Task: estimate the HSE result for Fe on Ga's site next to interstitial N in wurtzite GaN (space group P63mc) (charge +2, spin 2, about C1 symmetry, nucleus: Ga with 4 N at 1.93 to 1.97 Å, 3.19 Å from the atom with the most spin) (remark: may be spin-contaminated; the isotropic part lacks core polarization).
Answer: principal ⁶⁹Ga hyperfine value (smallest in size) 6.76 MHz, principal ⁶⁹Ga hyperfine value (middle in size) 7.53 MHz and principal ⁶⁹Ga hyperfine value (largest in size) 10.9 MHz

Task: estimate the HSE result for vanadium (V, which isn't a vacancy) on Ga's site in β-Ga2O3 (space group C2/m) (charge +1, spin 1/2, on the Ga site with 6 O at a mean 2.00 Å, about Cs symmetry, nucleus: Ga with 6 O at 1.92 to 2.15 Å, 3.15 Å from the atom with the most spin, mean of 2 alike) (remark: the isotropic part lacks core polarization).
Answer: principal ⁶⁹Ga hyperfine value (smallest in size) 4.79 MHz, principal ⁶⁹Ga hyperfine value (middle in size) 4.80 MHz and principal ⁶⁹Ga hyperfine value (largest in size) 6.56 MHz